Task: estimate the DFT (r2SCAN) result for Rb2Li2ThO4 in C2/m.
Answer: distance to the next valence band 0.16 eV

Task: estimate the DFT (r2SCAN) result for ScInTeO6 in P312.
Answer: distance to the next valence band 0.00 eV

Q: What does DFT (r2SCAN) give for Mo₄Pr₂O₁₅ in P-1?
A: The distance to the next valence band is 0.00 eV.

Task: estimate the DFT (r2SCAN) result for PbK₂As₂O₇ in R32.
Answer: distance to the next valence band 0.75 eV

Task: estimate the r²SCAN+rVV10 result for N₂H₂₀B₁₂ in Fm-3.
Answer: distance to the next valence band 0.00 eV

Q: What does DFT (r2SCAN) give for AlInZnS₄ in I-4?
A: The distance to the next valence band is 0.00 eV.

Q: What does r²SCAN+rVV10 give for Cs₆HCl₃F₂ in C2/m?
A: The distance to the next valence band is 1.95 eV.

Task: estimate the DFT (r2SCAN) result for KNa2Ag3P2 in R-3m.
Answer: distance to the next valence band 0.00 eV

Q: What does DFT (r2SCAN) give for Nb₂RaO₆ in P2₁/c?
A: The distance to the next valence band is 0.00 eV.

Q: What does DFT (r2SCAN) give for NiHoSb in F-43m?
A: The distance to the next valence band is 0.00 eV.

Task: estimate the r²SCAN+rVV10 result for Rb2SiSe2S in C2/m.
Answer: distance to the next valence band 0.00 eV

Task: estimate the DFT (r2SCAN) result for IrAuSe₄ in P2/m.
Answer: distance to the next valence band 0.63 eV